According to r2SCAN ΔSCF on HSE06 geometries, an O atom (bonded to 2 Si at 1.62 to 1.65 Å with an angle of 109°; 5.3 Å from the defect's centre; 2.0 Å into the amorphous SiO2 from the interface) at an O vacancy (charge 0; 6.2 Å into the amorphous SiO2 from the interface) in a stack of m-HfO2(001) on a-SiO2 (remark: atoms' shifts narrowly missed their lab check; one small model of the interface) has a core-level O 1s binding-energy shift (relative to the same atom without the defect) of -0.02 eV.
At the HSE06 ΔSCF on r2SCAN geometries level, an O atom (neighbours In at 2.14 Å (which has 5 O), In at 2.14 Å (6 O), In at 2.23 Å (6 O), In at 2.30 Å (6 O)) in a-InZnO (In:Zn = 5:1) (defect-free, quenched sample 6) (remark: not checked against measurements; a learned potential made the glass) shows a core-level O 1s binding-energy shift (relative to its element's mean in the defect-free film) of -0.08 eV.
At the r2SCAN ΔSCF on HSE06 geometries level, an O atom (bonded to 1 H at 0.97 Å, 1 Ga at 1.95 Å and 2 Zn at 2.02 to 2.10 Å; bonded to the added H; 2.4 Å into the amorphous InGa3Zn2O8 from the interface) at W on Ga's site with added H (charge +4; 2.5 Å into the amorphous InGa3Zn2O8 from the interface) in a stack of amorphous Al2O3 film on amorphous InGa3Zn2O8 (remark: atoms' shifts narrowly missed their lab check; one small model of the interface; includes a wider rearrangement of the stack; an unsure alignment; a lower structure may be missing) shows a core-level O 1s binding-energy shift (relative to the same atom without the defect) of 3.17 eV.
At the r2SCAN ΔSCF level, an O atom (neighbours In at 2.04 Å (which has 6 O), In at 2.08 Å (5 O), In at 2.23 Å (3 O); 2.43 Å from the defect) at an O vacancy with one H 2.8 Å away (charge -1; as H on metal; the missing O was bonded to 3 In; the metals nearest to the vacant site are In at 1.4 Å, Zn at 2.0 Å, Zn at 2.4 Å, In at 2.5 Å and Zn at 3.2 Å) in a-InZnO (In:Zn = 2:1) (remark: not checked against measurements; a learned potential made the glass; the structure isn't a minimum in HSE06; it may ionize in a larger cell; metals trap two of the electrons, and in HSE06 such forms are almost never as stable as charge +1; without the cell's charged background, about 0.2 eV higher per unit of positive charge) shows a core-level O 1s binding-energy shift (relative to its element's mean in the defect-free film) of -0.19 eV.
According to r2SCAN ΔSCF, an O atom (neighbours Ga at 1.87 Å (which has 4 O), Ga at 1.88 Å (4 O), Ga at 1.91 Å (4 O); 2.2 Å from the defect) at an O vacancy holding one H (charge +1; as H on metal; the missing O was bonded to 3 Ga; nearest metals Ga at 2.0 Å, Ga at 2.0 Å, Ga at 2.2 Å, Ga at 3.1 Å and Ga at 3.3 Å) in non-crystalline Ga2O3 (remark: not checked against measurements; a learned potential made the glass; without the cell's charged background, about 0.2 eV higher per unit of positive charge) has a core-level O 1s binding-energy shift (relative to its element's mean in the defect-free film) of 0.85 eV.
According to PBEsol ΔSCF on r2SCAN geometries, an O atom (bonded to 2 Hf at 2.12 to 2.26 Å and 2 Zr at 2.17 to 2.23 Å; 3.6 Å from the defect's centre; 4.1 Å into the orthorhombic Hf0.5Zr0.5O2 from the electrode's outer plane that the polarization points towards) at interstitial H (1.4 Å outside the electrode's outer plane that the polarization points towards) in a stack of o-phase Hf0.5Zr0.5O2 with W(001) top and bottom electrodes (remark: atoms' shifts narrowly missed their lab check; one small model of the interface) has a core-level O 1s binding-energy shift (relative to the same atom without the defect) of 0.05 eV, an initial-state part of the O 1s shift (relative to the same atom without the defect) of 0.03 eV and a final-state (screening) part of the O 1s shift (relative to the same atom without the defect) of 0.02 eV.
According to PBEsol ΔSCF on r2SCAN geometries, an O atom (bonded to 1 Si at 1.64 Å and 2 W at 2.05 to 2.24 Å; 2.1 Å from the defect's centre; 1.3 Å outside the electrode's outer plane) at a W vacancy (in the electrode's outer plane) in a stack of amorphous SiO2 sandwiched between W(110) electrodes with 1.8 additional O atoms/nm² (remark: atoms' shifts narrowly missed their lab check; one small model of the interface; the stack has a lower, rebuilt form; the shift's zero is unsure by a few tenths of an eV) has a core-level O 1s binding-energy shift (relative to the mean line 3 to 5.5 Å from the metal in the amorphous SiO2 without the defect) of -0.90 eV, an initial-state part of the O 1s shift (relative to the mean line 3 to 5.5 Å from the metal in the amorphous SiO2 without the defect) of 0.58 eV and a final-state (screening) part of the O 1s shift (relative to the mean line 3 to 5.5 Å from the metal in the amorphous SiO2 without the defect) of -1.48 eV.
According to PBEsol ΔSCF on HSE06 geometries, an O atom (bonded to 2 Zn at 1.97 to 2.04 Å and 1 In at 2.05 Å; 2.8 Å from the defect's centre; 5.5 Å into the amorphous InGaZn4O7 from the interface) at an O vacancy (charge +2; 5.5 Å into the amorphous InGaZn4O7 from the interface) in a stack of amorphous HfO2 on amorphous InGaZn4O7 (remark: atoms' shifts narrowly missed their lab check; one small model of the interface; includes a wider rearrangement of the stack) has a core-level O 1s binding-energy shift (relative to the same atom without the defect) of 0.44 eV, an initial-state part of the O 1s shift (relative to the same atom without the defect) of 0.49 eV and a final-state (screening) part of the O 1s shift (relative to the same atom without the defect) of -0.05 eV.
At the r2SCAN ΔSCF level, an O atom (of a hydroxyl; neighbours Ga at 1.88 Å (which has 4 O), In at 2.14 Å (4 O); H at 0.967 Å; 0.97 Å from the defect) at two interstitial H from a split H2 (charge 0; as one H on metal and a hydroxyl; the metals nearest to either H are Zn at 1.9 Å, In at 1.9 Å, Ga at 2.4 Å, In at 2.5 Å and Zn at 3.2 Å) in amorphous InGaZnO4 of low density (4.75 g/cm³) (remark: a learned potential made the glass) shows a core-level O 1s binding-energy shift (relative to its element's mean in the defect-free film) of 2.79 eV.
According to PBEsol ΔSCF on r2SCAN geometries, Hf on In's site next to interstitial F in bixbyite In2O3 in Ia-3 (charge 0, on the In site with 6 O at 2.13 to 2.23 Å, atom: O with 1 Hf at 2.06 Å, 3 In at 2.08 to 2.62 Å and 1 F at 2.38 Å, 2.1 Å from the defect) (remark: such values missed their lab check) has a core-level O 1s binding-energy shift (relative to the perfect crystal) of -0.38 eV.
According to r2SCAN ΔSCF, an O atom (of a hydroxyl; neighbours Ga at 1.87 Å (which has 4 O), Ga at 1.91 Å (4 O); H at 0.988 Å; 0.99 Å from the defect) at two interstitial H from a split H2 (charge 0; as one H on metal and a hydroxyl; the metals nearest to either H are Ga at 1.6 Å, Ga at 2.4 Å, Ga at 2.5 Å, Zn at 2.8 Å and Ga at 3.0 Å) in a-GaZnO (Ga:Zn = 5:1) (remark: a learned potential made the glass) has a core-level O 1s binding-energy shift (relative to its element's mean in the defect-free film) of 1.78 eV.
At the HSE06 ΔSCF on r2SCAN geometries level, an O atom (neighbours Ga at 1.82 Å (which has 4 O), Ga at 1.96 Å (3 O), In at 2.10 Å (5 O); 2.35 Å from the defect) at an O vacancy (charge 0; the missing O was bonded to 1 In and 2 Ga; nearest metals Ga at 1.5 Å, In at 1.9 Å, Ga at 2.4 Å, In at 3.2 Å and Ga at 3.6 Å) in a-InGaO (In:Ga = 1:2) (remark: not checked against measurements; a learned potential made the glass) shows a core-level O 1s binding-energy shift (relative to its element's mean in the defect-free film) of 0.44 eV.
At the PBEsol ΔSCF on r2SCAN geometries level, the vacancy-Y pair (V_O–Y_Al) in α-Al2O3 in R-3c, No. 167 (charge +2, atom: O with 3 Al at 1.78 to 1.94 Å and 1 Y at 2.18 Å, 1.8 Å from the defect) (remark: such values missed their lab check) shows a core-level O 1s binding-energy shift (relative to the perfect crystal) of 0.78 eV.
At the r2SCAN ΔSCF on HSE06+D3(BJ) geometries level, an O atom (bonded to 5 Hf at 2.13 to 2.79 Å; 2.3 Å from the defect's centre; 6.1 Å into the amorphous HfO2 from the other interface) at an O vacancy (charge +2; 6.1 Å into the amorphous HfO2 from the interface) in a stack of amorphous HfO2 on monolayer MoS2 (remark: atoms' shifts narrowly missed their lab check; one small model of the interface; includes a wider rearrangement of the stack) shows a core-level O 1s binding-energy shift (relative to the mean line inside the amorphous HfO2 without the defect) of 0.45 eV.
At the HSE06 ΔSCF level, an O atom (bonded to 2 Hf at 2.02 to 2.06 Å and 1 In at 2.04 Å; 3.1 Å from the defect's centre; 1.2 Å into the amorphous HfO2 from the interface) at interstitial H (charge +1; 1.0 Å into the amorphous In2O3 from the interface) in a stack of amorphous HfO2 film on amorphous In2O3 (remark: atoms' shifts narrowly missed their lab check; one small model of the interface) shows a core-level O 1s binding-energy shift (relative to the same atom without the defect) of 0.42 eV.
According to PBEsol ΔSCF on HSE06 geometries, an O atom (bonded to 3 Ga at 1.86 to 2.05 Å; 2.1 Å from the defect's centre; 1.6 Å into the β-Ga2O3 from the interface) at an O vacancy (charge +2; 3.1 Å into the β-Ga2O3 from the interface) in a stack of amorphous-Al2O3/β-Ga2O3(-201) stack (remark: atoms' shifts narrowly missed their lab check; one small model of the interface; the glass has partly ordered) has a core-level O 1s binding-energy shift (relative to the same atom without the defect) of 0.85 eV, an initial-state part of the O 1s shift (relative to the same atom without the defect) of 0.87 eV and a final-state (screening) part of the O 1s shift (relative to the same atom without the defect) of -0.02 eV.